[r²SCAN] V8Mn(310) slab [I4/mmm], a half layer of V2Mn termination above 3 V: sphere-integrated magnetisation of the outermost manganese atoms = 3.64 μB, sphere-integrated magnetisation of the outermost vanadium atoms = 1.40 μB
[r²SCAN with HSE06 band edges] alpha-Si3N4, As_i defect, in the growth environment that most promotes this defect (remark: further charges may be stable): defect formation enthalpy with the Fermi energy at midgap = 5.74 eV
[HSE] BaGeSi3O9 [P-6c2], La_Ba defect: transition level (+/-) above Ev = 4.90 eV, transition level (+/-) below Ec = 1.10 eV
[r²SCAN] K6Pb2O5(101) slab [P-1], O termination above 2 K: calculated electronic band gap of the surface = 1.84 eV